Calculated properties

1. amorphous mixed oxide of indium, gallium and zinc in the atomic proportions 3:2:1, O atom (bonded to 2 In, 1 Ga and 1 Zn; 3.35 Å from the defect) at an O vacancy holding one H (charge -1; as H on metal; the missing O was bonded to 2 In, 1 Ga and 1 Zn; nearest metals Ga at 1.9 Å, Zn at 2.1 Å, In at 2.2 Å, In at 2.4 Å and In at 3.6 Å): LAK on r2SCAN geometries (remark: such values missed their lab check; a learned potential made the glass; it may ionize in a larger cell; metals trap two of the electrons, and in HSE06 such forms are almost never as stable as charge +1) ¹⁷O QCC (C_Q) 1.41 MHz
2. amorphous mixed oxide of indium, gallium and zinc in the atomic proportions 1:2:1, O atom (bonded to 1 In, 2 Ga and 1 Zn; 2.79 Å from the defect) at an O vacancy holding one H (charge +1; as H on metal; the missing O was bonded to 1 In and 2 Ga; nearest metals Ga at 1.8 Å, In at 2.3 Å, Zn at 2.8 Å, Zn at 2.8 Å and Zn at 3.1 Å): LAK on r2SCAN geometries (remark: such values missed their lab check; a learned potential made the glass) ¹⁷O QCC (C_Q) 2.08 MHz
3. amorphous mixed oxide of indium, gallium and zinc in the atomic proportions 2:3:1, O atom (bonded to 1 In, 2 Ga and 1 Zn; 3.80 Å from the defect) at interstitial H (charge -1; as a hydroxyl; nearest metals Ga at 2.5 Å, In at 2.7 Å, Ga at 2.9 Å, In at 2.9 Å and Ga at 3.1 Å): HSE06 on r2SCAN geometries (remark: such values missed their lab check; a learned potential made the glass; metals trap two of the electrons, and in HSE06 such forms are almost never as stable as charge +1) ¹⁷O QCC (C_Q) 3.18 MHz
4. amorphous In-Zn oxide (In:Zn = 2:1), O atom (bonded to 3 In and 1 Zn; 3.27 Å from the defect) at an O vacancy holding one H (charge -1; as H on metal; the missing O was bonded to 4 In; nearest metals In at 2.0 Å, In at 2.2 Å, In at 2.3 Å, In at 2.6 Å and Zn at 3.5 Å): r²SCAN (remark: such values missed their lab check; a learned potential made the glass; it may ionize in a larger cell; metals trap two of the electrons, and in HSE06 such forms are almost never as stable as charge +1; the sign means little, as η is near 1) ¹⁷O QCC (C_Q) 1.63 MHz, quadrupolar asymmetry 0.96
5. amorphous gallium-zinc oxide (1:5 Ga:Zn), O atom (bonded to 4 Zn; 3.47 Å from the defect) at interstitial H (charge -1; as a hydroxyl; nearest metals Zn at 2.3 Å, Zn at 2.3 Å, Zn at 2.4 Å, Zn at 2.4 Å and Zn at 2.5 Å): HSE06 on r2SCAN geometries (remark: such values missed their lab check; a learned potential made the glass; it may ionize in a larger cell; metals trap two of the electrons, and in HSE06 such forms are almost never as stable as charge +1; includes a lasting rearrangement of the glass) ¹⁷O QCC (C_Q) 2.98 MHz
6. amorphous In-Ga oxide (In:Ga = 1:5), O atom (bonded to 1 In and 2 Ga; 2.07 Å from the defect) at an O vacancy (charge +2; the missing O was bonded to 4 Ga; nearest metals Ga at 2.1 Å, Ga at 2.3 Å, Ga at 2.4 Å, Ga at 2.7 Å and Ga at 3.1 Å): HSE06 on r2SCAN geometries (remark: such values missed their lab check; a learned potential made the glass; includes a lasting rearrangement of the glass) ¹⁷O QCC (C_Q) 5.57 MHz
7. amorphous indium-gallium oxide (1:2 In:Ga), O atom (bonded to 1 In and 2 Ga; 2.92 Å from the defect) at interstitial H (charge -1; as a hydroxyl; nearest metals Ga at 2.4 Å, Ga at 2.6 Å, In at 2.6 Å, Ga at 2.7 Å and In at 3.0 Å): r²SCAN (remark: such values missed their lab check; a learned potential made the glass; metals trap two of the electrons, and in HSE06 such forms are almost never as stable as charge +1) ¹⁷O QCC (C_Q) 4.81 MHz, quadrupolar asymmetry 0.46
8. amorphous mixed oxide of indium, gallium and zinc in the atomic proportions 4:1:1, O atom (bonded to 3 In and 1 Zn; 3.58 Å from the defect) at interstitial H (charge +1; as a hydroxyl; nearest metals In at 2.5 Å, In at 2.6 Å, In at 2.6 Å, In at 2.7 Å and Ga at 2.8 Å): LAK on r2SCAN geometries (remark: such values missed their lab check; a learned potential made the glass) ¹⁷O QCC (C_Q) -1.79 MHz
9. amorphous indium-zinc oxide (1:3 In:Zn), O atom (bonded to 3 In and 1 Zn; to 2 In and 2 Zn without the defect; 2.99 Å from the defect) at an O vacancy holding two H (charge 0; as two H on metals; the missing O was bonded to 3 In and 1 Zn; nearest metals In at 1.7 Å, Zn at 2.3 Å, In at 2.4 Å, In at 2.7 Å and In at 3.6 Å): HSE06 on r2SCAN geometries (remark: such values missed their lab check; a learned potential made the glass) ¹⁷O QCC (C_Q) 2.86 MHz
10. amorphous indium-zinc oxide (5:1 In:Zn), O atom (bonded to 2 In and 2 Zn; 3.59 Å from the defect) at interstitial H (charge +1; as a hydroxyl; nearest metals Zn at 2.5 Å, In at 2.6 Å, In at 2.7 Å, In at 2.9 Å and In at 3.1 Å): LAK on r2SCAN geometries (remark: such values missed their lab check; a learned potential made the glass) ¹⁷O QCC (C_Q) 2.37 MHz
11. amorphous mixed oxide of indium, gallium and zinc in the atomic proportions 3:1:1, O atom (bonded to 3 In, 1 Ga and 1 Zn; 3.43 Å from the defect) at an O vacancy holding one H (charge -1; as H on metal; the missing O was bonded to 4 In; nearest metals In at 2.1 Å, In at 2.1 Å, In at 2.5 Å, In at 2.6 Å and In at 2.8 Å): HSE06 on r2SCAN geometries (remark: such values missed their lab check; a learned potential made the glass; it may ionize in a larger cell; metals trap two of the electrons, and in HSE06 such forms are almost never as stable as charge +1) ¹⁷O QCC (C_Q) 1.61 MHz
12. amorphous indium-zinc oxide (1:2 In:Zn), O atom (bonded to 3 Zn; 3.15 Å from the defect) at interstitial H (charge -1; as H on metal; nearest metals Zn at 1.8 Å, In at 2.0 Å, In at 2.1 Å, Zn at 2.9 Å and Zn at 2.9 Å): HSE06 on r2SCAN geometries (remark: such values missed their lab check; a learned potential made the glass; usually not the lowest form at this charge; includes a lasting rearrangement of the glass) ¹⁷O QCC (C_Q) 4.05 MHz